When a single Mo_Si defect in the first atomic layer of Ti₅Si₃(0001) (Si/Ti termination) is calculated with BEEF-vdW on rescaled rev-vdW-DF2 geometries (remark: the same calculation in rev-vdW-DF2 missed its lab check on pure metals), the substitution energy of Mo for Si relative to bulk Mo and bulk Si is 2.41 eV and the impurity segregation energy, E(this site) − E(same site type 5.1 Å deep) is -0.52 eV. When cleavage of the aluminum-nitrogen (Al-N) bond of the AlN model cluster Al(OH)₂(H₂O)-NHAl(OH)₂(H₂O) by H₂O₂ in water, the O-O bond of H₂O₂ remaining whole (1 M etchant, 3 more waters treated explicitly, bond from the metal to the incoming group forms first) is calculated with r2SCAN-D4/SMD//B3LYP-D4 (remark: this method missed its lab check; the metal has fewer neighbors than in many solids, so may react far more easily than its film; the metal may hold too few waters; ωB97M-V's barriers on metals are below measured ones; forms with a further bridge, which can be much lower, were left out), the largest free energy barrier at 25 °C measured from the reactants or any preceding minimum is 64.9 kJ mol⁻¹ and the base-10 logarithm of the per-bond Eyring rate in s⁻¹ at 25 °C and an etchant concentration of 1 mol L⁻¹ is 1.4. When Fe_C in cubic diamond (carbon) (charge +1, spin 1/2, about D2d symmetry, nucleus: C with 4 C at 1.53 to 1.54 Å, 3.91 Å from the atom with the most spin, mean of 8 alike) is calculated with DD-PBE0 on HSE06 geometries, the isotropic HFCC for ¹³C is -1.67 MHz, the ¹³C anisotropic hyperfine parameter b (A∥ = a + 2b) is -0.23 MHz and the N↑ − N↓ in the atom's Voronoi cell is -0.003 electrons. We ran harmonic transition-state theory on RPBE//rev-vdW-DF2 on the step Ru(acac)2(CO)₂* → Ru(CH₃C(O)CHC(CH₂)O)(acac)(CO)₂* + H* on an Ru(101̄5) slab carrying 5.9 preadsorbed CO per nm² (1.69 nm² cell, acac: acetylacetonate) (remark: any barrier to entering the layer is left out; may be too fast, as any rise to the separated fragments isn't counted) and found that its log10 of the reactive sticking probability at 300 °C, assuming no blocking by the layer is -38.2. When tetragonal (P42/nmc) Hf0.75Zr0.25O2 with Y on 12.5% of the cation sites and compensating vacancies on 3.12% of the O sites (stress-free, one quasi-random Hf21Zr7Y4O62 cell) is calculated with DFT (PBEsol) (remark: not checked against measurements), the calculated bandgap energy (counting any defect levels) is 4.2 eV. We ran PBEsol ΔSCF on r2SCAN geometries on La on Zr's site next to Si on Zr's site in monoclinic ZrO2 (space group P21/c) (charge -1, atom: Si with 4 O at 1.63 to 1.69 Å, part of the defect) (remark: such values missed their lab check; the frozen core may make Si's shifts 10 to 20% too large) and found that its Si 2p core-level binding energy shift relative to substitutional Si on the Zr site in charge state 0 is -0.34 eV. We ran HSE06 on r2SCAN geometries on an O atom (neighbours Ga at 1.89 Å (which has 4 O), Ga at 1.90 Å (4 O), Ga at 1.96 Å (3 O); 2.48 Å from the defect) at an O vacancy holding one H (charge 0; as H on metal; the missing O was bonded to 1 In, 1 Ga and 1 Zn; nearest metals Ga at 1.8 Å, Zn at 2.2 Å, In at 2.5 Å, Zn at 3.2 Å and Ga at 3.2 Å) in amorphous mixed oxide of indium, gallium and zinc in the atomic proportions 1:2:1 (remark: not checked against measurements; a learned potential made the glass; this form is never the stable one in HSE06) and found that its isotropic component of the ¹⁷O hyperfine tensor is -115 MHz, its smallest-magnitude ¹⁷O A-tensor principal component is -103 MHz, its ¹⁷O HFC tensor principal value of intermediate magnitude is -103 MHz and its largest-magnitude principal value of the ¹⁷O hyperfine tensor is -138 MHz. We ran hybrid DFT (HSE06) on Na on Zn's site next to Si on Zn's site in wurtzite ZnO (space group P63mc) (in its lowest form at each charge) (remark: not checked against measurements) and found that its algebraically smallest eigenvalue of Pij, the elastic dipole tensor, in the +1 charge state with EF at the valence-band edge (positive if the crystal expands) is 1.1 eV, its middle eigenvalue of the elastic dipole tensor, charge state +1, EF at the valence band maximum (positive for lattice expansion) is 2.9 eV and its elastic dipole tensor, max. principal value (q = +1, EF at VBM, > 0 for expansion) is 5.1 eV. We ran LAK on r2SCAN geometries on an O atom (bonded to 3 In; to 4 In without the defect; 3.25 Å from the defect) at an O vacancy holding one H (charge -1; as H on metal; the missing O was bonded to 3 In; nearest metals In at 1.8 Å, In at 2.2 Å, In at 2.2 Å, In at 2.9 Å and In at 3.6 Å) in amorphous In-Ga-Zn oxide (In:Ga:Zn = 10:1:1) (remark: such values missed their lab check; a learned potential made the glass; it may ionize in a larger cell; metals trap two of the electrons, and in HSE06 such forms are almost never as stable as charge +1; the sign means little, as η is near 1) and found that its ¹⁷O QCC (C_Q) is -2.55 MHz. When the reaction NiCl2(CO)* + 2 H* (on O) → Ni vacancy holding 2 H + NiCl2(CO)(g) at a top Ni atom (originally bonded to 5 O) on bare NiO(100) (1.38 nm² cell) is calculated with r2SCAN+rVV10 (remark: not checked against measurements; a state may be metastable; another spin state is close in energy), the E_des of the etch product is 3.14 eV. We ran RPBE ΔSCF on r2SCAN+rVV10 geometries on a surface Si atom (bonded to 4 Ni and Si, and to C of the adsorbate; level with the adsorbate-free surface's top heavy atom) beside intact adsorbed Ru(EtCp)2 on clean (010) face of orthorhombic NiSi (Pnma, shortest axis b) (adsorption density 0.44 nm⁻²) (remark: its lab check passed, but had no case like this; the thin slab distorts; the surface is metastable, as it has a lower form; partly dissociated, with a bond stretched by over 18%) and found that its EB(Si 2p3/2) (EF = 0, calibrated to one experimental line) is 99.53 eV and its Si 2p3/2 binding energy shift relative to the substrate peak is -0.15 eV. When CF₂C(O)CC(CF₃)O* on Al/Cu-terminated θ-CuAl₂(101) is calculated with optB88-vdW//rev-vdW-DF2 (remark: the same calculation in rev-vdW-DF2 missed its lab check), the formation energy relative to H₂O(g), CH₄(g), HF(g) and H₂(g) is 7.92 eV. We ran PBEsol on HSE06 geometries on Hg_Ge in rutile germanium dioxide (charge +1, spin 1/2, about D2h symmetry, nucleus: O with 2 Ge at 1.83 Å and 1 Hg at 2.08 Å, 2.08 Å from the atom with the most spin, mean of 2 alike) and found that its ¹⁷O isotropic hyperfine coupling constant is -76.4 MHz, its ¹⁷O anisotropic HFCC A_aniso (A∥ = A_iso + 2A_aniso) is -33.6 MHz, its nuclear quadrupole coupling constant of ¹⁷O is 8.96 MHz and its N↑ − N↓ in the atom's Voronoi cell is 0.202 electrons. When V_La in rhombohedral perovskite lanthanum aluminate (total magnetic moment 5 μB for q = +2 and 4 μB for q = +1) is calculated with DD-r2SCAN (remark: such values missed their lab check), the effective harmonic phonon energy of the q = +2 potential energy curve in the +2/+1 configuration coordinate diagram is 26 meV, the Franck–Condon shift dFC in charge state +1, from the geometry of charge state +2 is 1.17 eV, the dimensionless Huang–Rhys coupling constant S for the defect relaxing in charge state +1 from its charge +2 geometry is 33 and the effective harmonic phonon energy of the q = +1 potential energy curve in the +2/+1 configuration coordinate diagram is 30 meV. We ran RPBE//rev-vdW-DF2 on I adatom on the Rh(111) surface with an initial Cl areal density of 6.0 nm⁻² (surface cell area 1.01 nm²) (remark: the same calculation in rev-vdW-DF2 missed its lab check on clean surfaces) and found that its adsorption energy E_ads (negative = bound) is -1.97 eV and its E_ads − E_ads(clean surface), positive if weaker is 0.67 eV. We ran ωB97X-D3(BJ) on an intermediate of the gas-phase silylation Rh(Me-amd)(CO)2 + Si2H6 → Rh(SiH3)(CO)2 + SiH3N(C(CH3)(NCH3))(CH3) (singlet, whose only reacting bonds are the old Rh-N and the new Rh-Si; Me-amd: N,N'-dimethylacetamidinate) and found that its Si–N distance (bond formed in the reaction) is 2.76 Å and its bond order (Mayer) of the Si–N bond formed on going from reactants to products is 0.05.